Q: What does HSE06 hybrid DFT give for the (110) surface plane of MnCu<sub>2</sub>In [Fm-3m] (4.3 Å film)?
A: The density of electronic states g(E) within roughly 0.2 eV on either side of the Fermi level is 0.300 states/eV per atom, the spin polarisation in the vicinity of the Fermi level is -14.66 % and the largest local magnetic moment (spin contribution) is 4.514 μ_B.

Q: What does HSE06 hybrid DFT give for chlorine-site sulfur (S<sub>Cl</sub>) (site 2 of 2) in RbCl (rubidium chloride) [R3m] (1 in 14)?
A: The substitution energy E<sub>sub</sub> is 3.3 eV.

Task: estimate the DFT (PBEsol) result for copper-site zirconium (Zr<sub>Cu</sub>) in La<sub>2</sub>Cu<sub>2</sub>O<sub>5</sub> [Pbam] (1 in 8).
Answer: density of electronic states g(E) within roughly 0.4 eV on either side of the Fermi level 0.207 states/eV per atom

Q: What does r2SCAN meta-GGA give for Cu2Ge [P4/nmm]?
A: The volume per atom is 14 Å^3/atom.

Q: What does HSE03 give for a neutral In-on-Pt antisite in Pt3In8Ga [Pm-3m] (24-atom cell)?
A: The density of electronic states g(E) within roughly 0.4 eV on either side of the Fermi level is 0.277 states/eV per atom.

Task: estimate the PET-OMat-S (machine-learned potential) result for VPd<sub>2</sub>Au<sub>2</sub> [I4/mmm].
Answer: lowest Γ-point phonon frequency excluding acoustic modes (imaginary reported as negative) 51.36 cm⁻¹

Task: estimate the DFT-LDA result for zinc-site gold (Au<sub>Zn</sub>) (site 3 of 5) in CdZn<sub>5</sub>Se<sub>3</sub>Te<sub>3</sub> [Cm] (1 in 15) (remark: doubtful: it includes the strain energy of another functional's geometry).
Answer: substitution energy E<sub>sub</sub> 2.1 eV

Q: What does MVS give for the (110) surface plane of MgRhPdZn [F-43m] (4.3 Å film)?
A: The electron work function is 4.2 eV.

Q: What does r2SCAN meta-GGA give for neutral antisite lanthanum on the strontium sublattice (La<sub>Sr</sub>) in SrLaPSe [R3m] (28-atom cell, from the pure elements) (remark: doubtful)?
A: The formation energy is -0.4 eV.

Task: estimate the HSE06 hybrid DFT result for the (100) surface plane of RuRhCo [I4mm] (9.2 Å film) (remark: doubtful).
Answer: electron work function 4.5 eV

Q: What does HSE06 hybrid DFT give for aluminum-site ruthenium (Ru<sub>Al</sub>) in delafossite copper(I) aluminate [R-3m] (1 in 7)?
A: The substitution energy E<sub>sub</sub> is 5.8 eV.

Task: estimate the r2SCAN meta-GGA result for copper-site zirconium (Zr<sub>Cu</sub>) in CuBC<sub>4</sub>N<sub>4</sub> (copper(I) tetracyanoborate) [P-43m] (1 in 4).
Answer: lattice constant a 5.448 Å, average distance from the dopant site to its 4 nearest neighbors 2.118 Å and relative change in mean atomic volume 3.556 %

Q: What does r2SCAN meta-GGA give for the (100) surface of Ru3RhAl4 [I4/mmm] (8.4 Å film)?
A: The density of electronic states g(E) within roughly 0.2 eV on either side of the Fermi level is 0.667 states/eV per atom.

Task: estimate the HSE06 hybrid DFT result for aluminum-site tungsten (W<sub>Al</sub>) (next to 1 N) in Al<sub>6</sub>C<sub>3</sub>N<sub>2</sub> [R-3m] (1 in 24) (remark: doubtful: the k-mesh, or the interpolation on it, may be too coarse).
Answer: total magnetization of the cell 0.002 μ_B and largest local magnetic moment (spin contribution) 0.003 μ_B

Q: What does DFT (PBEsol) give for GaSO3H [P-1]?
A: The elastic-constant Debye temperature T<sub>D</sub> is 260.6 K.

Task: estimate the r2SCAN meta-GGA result for the (11-20) surface plane of BaPdZnAl [R3m] (8.7 Å film) (remark: doubtful).
Answer: density of electronic states g(E) within roughly 0.2 eV on either side of the Fermi level 0.707 states/eV per atom

Task: estimate the DFT-LDA result for the (100) surface plane of SrFeRhAs<sub>2</sub> [I-4m2] (7.9 Å film).
Answer: density of electronic states g(E) within roughly 0.2 eV on either side of the Fermi level 0.740 states/eV per atom, spin polarisation in the vicinity of the Fermi level -51.41 % and largest local magnetic moment (spin contribution) 2.036 μ_B

Task: estimate the r2SCAN meta-GGA result for silicon-site chromium (Cr<sub>Si</sub>) in Mg<sub>2</sub>SiO<sub>4</sub> (dimagnesium silicate) [Cmc2<sub>1</sub>] (1 in 6).
Answer: total magnetization of the cell 2 μ_B

Task: estimate the LAK result for barium-site strontium (Sr<sub>Ba</sub>) in Ba<sub>4</sub>Sb<sub>3</sub> [I-43d] (1 in 16) (remark: doubtful: it includes the strain energy of another functional's geometry).
Answer: substitution energy E<sub>sub</sub> 0.2 eV

Task: estimate the DFT-LDA result for a neutral carbon interstitial defect (C<sub>i</sub>) in TaMo<sub>3</sub>Ge<sub>4</sub>Si<sub>4</sub> [Pm] (24-atom cell, from the pure elements) (remark: doubtful: it includes the strain energy of another functional's geometry).
Answer: formation energy 2.5 eV

Task: estimate the DFT-LDA result for a neutral hydrogen interstitial defect (H<sub>i</sub>) in WMo [P4/nmm] (32-atom cell, W-rich) (remark: doubtful: it includes the strain energy of another functional's geometry).
Answer: formation energy 0.2 eV

Q: What does r2SCAN+D3(BJ) give for Bi2S2Se [R-3m]?
A: The E<sub>f</sub> is -0.5 eV atom⁻¹.

Q: What does MS0 give for molybdenum-site silicon (Si<sub>Mo</sub>) in MoAs<sub>2</sub> (molybdenum diarsenide) [C2/m] (1 in 12) (remark: doubtful: it includes the strain energy of another functional's geometry)?
A: The substitution energy E<sub>sub</sub> is 3.3 eV.

Q: What does r2SCAN meta-GGA give for Ca<sub>3</sub>Pd<sub>4</sub>Sn<sub>2</sub> [C2/m]?
A: The shortest interatomic distance is 2.672 Å.